Co2GeSi (P21) by GGA-PBEsol => average volume per atom 11.2 Å³ per atom
Nb4CN2 (I-4m2) by PET-OMat-S (machine-learned potential) => average volume per atom 12.4 Å³ per atom